SrCaMgTe3 (C2/c) by GW (G₀W₀@r²SCAN) -> theoretical smallest direct gap 3.132 eV
Ca2Ta2O7 (C2/m, monoclinic) by WC -> theoretical smallest direct gap 4.778 eV
LaSc3GaN5 (R3m), on the lattice of YSc3GaN5 by r²SCAN -> theoretical smallest direct gap 0.963 eV
CuPt-ordered GaAlAs2 (R3m, rhombohedral), pressurized to 0.5 GPa by LDA -> theoretical smallest direct gap 0.870 eV
half-Heusler TiPtGe (F-43m), +3% biaxial strain in the (110) plane by GW (G₀W₀@PBE) -> theoretical smallest direct gap 1.760 eV
Sr3Sc2O6 (I4/mmm, tetragonal), fixed Sr3Al2O6 cell by HSE06 -> theoretical smallest direct gap 4.031 eV
AgRhO2 (P63/mmc, hexagonal) by LDA+U -> theoretical smallest direct gap 0.598 eV
Ge2S3Se (Pm, monoclinic) by B1WC -> theoretical smallest direct gap 1.163 eV
Cs3AsS3 (R3m, rhombohedral) by r²SCAN+D4 -> theoretical smallest direct gap 2.858 eV
In3Al2As5 (I-4m2) by PBEsol+D3(BJ) -> theoretical smallest direct gap 0.501 eV
GaAlInB2N5 (Cm, monoclinic), (001) plane strained biaxially by -2.4% by QSGW -> theoretical smallest direct gap 3.943 eV
Mg3Ga2O6 (R3m, rhombohedral), fixed Mg3In2O6 cell by GW (G₀W₀@HSE06) -> theoretical smallest direct gap 3.852 eV
1:2 ordered perovskite Ba3CaTa2O9, +1.5% shear, axes [1-100] and [11-20] by DSH -> theoretical smallest direct gap 6.304 eV
CsMgAgS2 (Cmme), -3% biaxial strain in the (010) plane by LDA (remark: doubtful: the result may owe much to the strain of another method's geometry) -> theoretical smallest direct gap 2.171 eV
GaNbO4 (C2/m) by vdW-DF3-opt1 -> theoretical smallest direct gap 3.816 eV
Mg4Zn3O7 (I4/mmm, tetragonal), -4.5% equibiaxial strain in (001), other strain components zero by LDA -> theoretical smallest direct gap 3.469 eV